We ran PBEsol+DMFT on a (100)-oriented Co4Ni surface (C2/m, No. 12) (3.5 Å film) and found that its largest lasting moment of a d shell in the paramagnet is 1.417 μB, its largest instantaneous moment of a d shell is 1.806 μB and its mass enhancement of the quasiparticles is 3.600.

When an I_Se center (next to 3 Cu and 3 Hf) in Cu2HfSe3 (P-1, No. 2) (1 in 12) is calculated with optB88-vdW (remark: doubtful: it includes the strain energy of another functional's geometry), the substitution energy is 1.4 eV.

We ran r2SCAN on a neutral V_Se center (next to 2 Ba, 1 Ca and 3 Sr) in BaSr2CaSe4 (P2/m, No. 10) (32-atom cell) and found that its net spin moment of the cell is 0.000 μB and its largest spin moment on one atom is 0.055 μB.

When the (110) surface of TaRhAl2 (P4/mmm) (16.5 Å film) is calculated with HSEsol (remark: doubtful: it includes the strain energy of another functional's geometry), the surface energy is 2.4 J/m².

We ran HSE06 on LaYCu2Hf4N8 (Amm2, No. 38) and found that its shear modulus (Hill average) is 125.3 GPa, its Young's modulus (Hill average) is 312.5 GPa, its energy of mixing from LaCuHf2N4 and YCuHf2N4 in the Cmcm structure is 3.597 meV/atom, its Poisson's ratio (Hill average) is 0.247, its longitudinal speed of sound in a polycrystal is 6.125 km/s and its transverse speed of sound in a polycrystal is 3.549 km/s.

When the (010) surface of LaTaN2O (P21/m) (7.8 Å film) is calculated with HSE06, the mean distance to the nearest neighbour is 1.972 Å, the distance between the film's outermost nuclei is 5.943 Å and the shortest distance between two atoms is 1.827 Å.

When a (010)-oriented Ti4W surface (P21/m, No. 11) (9.1 Å film) is calculated with optPBE-vdW, the work function is 4.5 eV.

When SrPd2As4 (I4/mmm, No. 139) is calculated with PBEsol, the volume is 23 Å³ per atom.

We ran rev-vdW-DF2 on Mg substituting for Bi in Zr2BiAs (P63/mmc) (1 in 8) and found that its density of states within about 0.4 eV of the Fermi level is 0.460 states/eV per atom.

We ran LDA on the (010) surface of LiAg3Ru2O6 (C2/m) (4.4 Å film) (remark: doubtful: it includes the strain energy of another functional's geometry) and found that its surface energy is 1.8 J/m².

When BaMgGa3 (I-4m2, No. 119) is calculated with HSE06 (remark: doubtful: it includes the strain energy of another functional's geometry), the formation energy is -0.4 eV per atom.

When a (11-20)-oriented YZrB4 surface (P6/mmm, No. 191) (8.0 Å film) is calculated with PBEsol, the density of states within about 0.2 eV of the Fermi level is 0.415 states/eV per atom.

We ran r2SCAN on Cs2SrPb2Se4 (C2/m, No. 12) and found that its volume is 37 Å³ per atom.

When Zn5S3Se2 (Immm) is calculated with PBEsol, the calculated band gap is 0.0 eV.

We ran HSE06 on a neutral V_Ge center in Ti2Pd9Ge (P4/mmm, No. 123) (48-atom cell) and found that its density of states within about 0.4 eV of the Fermi level is 0.235 states/eV per atom.

When a (110)-oriented VNi2Al surface (P4/mmm, No. 123) (5.6 Å film) is calculated with r2SCAN (remark: doubtful: the cells may be in different spin or electronic states, so their differences needn't come from the stated change), the work function is 4.6 eV.